formula; space group; system; theory; remark; result
Ta; Im-3m; Ti migration by the vacancy mechanism, path: the lowest for long-range travel, on Ta's site, paired with a vacancy of Ta; r2SCAN; -; migration barrier 0.83 eV
cubic Ni₃Si; Pm3̄m; Ni vacancy hopping, host-atom diffusion; PBEsol on r2SCAN geometries; "not checked against measurements; an upper bound; activation energies built on it missed their lab check"; migration barrier (in all three dimensions) 1.14 eV
MgO; Fm-3m; Pt migration by the interstitial mechanism, path: the lowest for long-range travel, charge +2; PBEsol; not checked against measurements; "migration barrier 0.77 eV; migration volume (positive if pressure raises the barrier) -1.0 Å³; slope of the migration barrier with tensile biaxial strain in the (001) plane (minimum over orientations) -78 meV/%; slope of the migration barrier with tensile biaxial strain in the (001) plane (maximum over orientations) 88 meV/%; slope of the migration barrier with tensile strain under uniaxial stress along [110] (minimum over orientations) -43 meV/%; slope of the migration barrier with tensile strain under uniaxial stress along [110] (maximum over orientations) 108 meV/%"
tetragonal Nb₄N₃; I4/mmm; Ag diffusion by exchange with a vacancy, occupying the Nb lattice site, associated with a missing Nb atom; PBEsol on r2SCAN geometries; "not checked against measurements; activation energies built on it missed their lab check"; "migration barrier (within the (001) plane) 3.51 eV; upper bound on the migration barrier (in all three dimensions) 4.35 eV; top of the highest hop in which the guest moves (above the lowest guest-vacancy pair) 1.84 eV"
diffusion of the interstitial C along the coincidence interface of tetragonal MoSi2(110) with N-terminated TiN(111); -; near-coincidence 4:9 cell, rotated through 0.1°, TiN layer under 0.9% and 0.6% in-plane strain; r2SCAN; "this method missed its lab check; an idealized interface; some host atoms leave their sites in the lowest form"; "migration barrier (along [-111]) 2.12 eV; migration barrier (in the plane, perpendicular to [-111]) 2.12 eV; migration barrier in the easiest direction minus the bulk's 1.60 eV; migration barrier in the easiest direction minus the bulk's, plus the segregation energy -2.01 eV"
NiSi2; Fm-3m; Cr migration by the vacancy mechanism, on Ni's site, paired with a vacancy of Ni; PBEsol on r2SCAN geometries; "not checked against measurements; activation energies built on it missed their lab check"; "migration barrier (in all three dimensions) 3.78 eV; top of the highest hop in which the guest moves (above the lowest guest-vacancy pair) 3.78 eV"
CoSi2; Fm-3m; Be migration by the interstitial mechanism; r2SCAN; not checked against measurements; "migration barrier (in all three dimensions) 2.45 eV; solution energy at the highest saddle (against bulk Be) 3.11 eV"
isolated W adatom on C11b-phase WSi₂(101) with Si surface termination; -; without reconstruction, thermodynamically most stable termination; RPBE; "the same calculation in r2SCAN missed its lab check on pure metals' adatoms; a lower path may exist; uses lower magnetic states in which it wasn't relaxed; this ideal face wouldn't be stable in equilibrium"; migration barrier (across [010]) 1.85 eV
Ti2CN; I41/amd; Cr migration by the interstitial mechanism, an ordered alloy; r2SCAN; not checked against measurements; "migration barrier (along [100]) 0.52 eV; migration barrier (in all three dimensions) 1.03 eV; solution energy at the highest saddle (against bulk Cr) 7.97 eV"
TiSi; Pnma; Ge migration by the vacancy mechanism, on Si's site, paired with a vacancy of Si, axes b < c < a; RPBE on r2SCAN geometries; "not checked against measurements; activation energies built on it missed their lab check"; "migration barrier (along [100]) 2.92 eV; upper bound on the migration barrier (in all three dimensions) 2.96 eV; top of the highest hop in which the guest moves (above the lowest guest-vacancy pair) 2.51 eV"
cubic NbC; Fm3̄m; Ta diffusion by exchange with a vacancy, occupying the Nb lattice site, associated with a missing Nb atom; r2SCAN; "not checked against measurements; activation energies built on it missed their lab check"; "migration barrier (in all three dimensions) 5.16 eV; top of the highest hop in which the guest moves (above the lowest guest-vacancy pair) 5.16 eV"
tetragonal MoSi₂; I4/mmm; Os hopping between interstitial positions; PBEsol on r2SCAN geometries; not checked against measurements; "migration barrier (within the (001) plane) 2.11 eV; migration barrier (in all three dimensions) 2.58 eV"
diffusion of the pair of substitutional Cu and a vacancy on Ti sites along the Σ13 (510)[001] symmetric tilt grain boundary in rock-salt TiN; -; -; PBEsol; not checked against measurements; "migration barrier (along [001]) 2.83 eV; migration barrier (along [1-50]) 3.41 eV; migration barrier in the easiest direction minus the bulk's -0.16 eV; migration barrier in the easiest direction minus the bulk's, plus the segregation energy -1.45 eV"
diffusion of the Si self-interstitial along the coincidence interface of B20 CoSi(001) with TiN(001); -; near-coincidence 4:9 cell, rotated through 0°, TiN layer under -2.4% and -2.4% in-plane strain; PBEsol; "the same calculation in r2SCAN missed its lab check; an idealized interface; not relaxed in its magnetic state; the interface was relaxed in a higher electronic state"; "migration barrier (along [100]) 2.16 eV; migration barrier (along [010]) 1.55 eV"
hexagonal Ti₂AlC; P6₃/mmc; Ga hopping between interstitial positions; PBEsol on r2SCAN geometries; not checked against measurements; "migration barrier (within the (001) plane) 0.13 eV; upper bound on the migration barrier (in all three dimensions) 7.22 eV; solution energy at the highest saddle (against bulk Ga) 0.38 eV"
tetragonal NbAl₃; I4/mmm; Ni diffusion by exchange with a vacancy, occupying the Al lattice site, associated with a missing Al atom; RPBE on r2SCAN geometries; "not checked against measurements; activation energies built on it missed their lab check"; "migration barrier (within the (001) plane) 1.68 eV; upper bound on the migration barrier (in all three dimensions) 1.73 eV; top of the highest hop in which the guest moves (above the lowest guest-vacancy pair) 1.68 eV"
trigonal Ni₂Al₃; P3̄m1; Ta diffusion by exchange with a vacancy, occupying the Al lattice site, associated with a missing Al atom; RPBE on r2SCAN geometries; "not checked against measurements; activation energies built on it missed their lab check"; "migration barrier (within the (001) plane) 0.84 eV; upper bound on the migration barrier (in all three dimensions) 0.97 eV; top of the highest hop in which the guest moves (above the lowest guest-vacancy pair) 0.84 eV"
cubic RuSi; Pm3̄m; Ta diffusion by exchange with a vacancy, occupying the Si lattice site, associated with a missing Si atom; optB86b-vdW on r2SCAN geometries; "not checked against measurements; activation energies built on it missed their lab check"; "migration barrier (in all three dimensions) 4.23 eV; top of the highest hop in which the guest moves (above the lowest guest-vacancy pair) 4.23 eV"
InP; -; S hopping between interstitial positions, path: the lowest for long-range travel, charge 0; PBEsol; -; migration barrier 0.79 eV
hexagonal Ti₅Si₃; P6₃/mcm; vanadium diffusion by exchange with a vacancy, occupying the Ti lattice site, associated with a missing Ti atom; RPBE on r2SCAN geometries; "not checked against measurements; activation energies built on it missed their lab check"; "migration barrier (along [001]) 2.88 eV; upper bound on the migration barrier (in all three dimensions) 3.41 eV; top of the highest hop in which the guest moves (above the lowest guest-vacancy pair) 2.20 eV"
cubic OsAl; Pm3̄m; Ti diffusion by exchange with a vacancy, occupying the Al lattice site, associated with a missing Al atom; RPBE on r2SCAN geometries; "not checked against measurements; activation energies built on it missed their lab check"; "migration barrier (in all three dimensions) 4.08 eV; top of the highest hop in which the guest moves (above the lowest guest-vacancy pair) 4.08 eV"
hexagonal NbB₂; P6/mmm; Au diffusion by exchange with a vacancy, occupying the Nb lattice site, associated with a missing Nb atom; RPBE on r2SCAN geometries; "not checked against measurements; activation energies built on it missed their lab check"; "migration barrier (within the (001) plane) 5.51 eV; upper bound on the migration barrier (in all three dimensions) 7.65 eV; top of the highest hop in which the guest moves (above the lowest guest-vacancy pair) 5.51 eV"
Ti2N; P42/mnm; Re migration by the vacancy mechanism, on Ti's site, paired with a vacancy of Ti; r2SCAN; "not checked against measurements; activation energies built on it missed their lab check"; "migration barrier (in all three dimensions) 3.64 eV; top of the highest hop in which the guest moves (above the lowest guest-vacancy pair) 3.64 eV"
NiSi; Pnma; Bi migration by the vacancy mechanism, on Si's site, paired with a vacancy of Si, axes b < a < c; optB86b-vdW on r2SCAN geometries; "not checked against measurements; activation energies built on it missed their lab check"; "migration barrier (along [010]) 1.46 eV; upper bound on the migration barrier (in all three dimensions) 1.89 eV; top of the highest hop in which the guest moves (above the lowest guest-vacancy pair) 0.53 eV"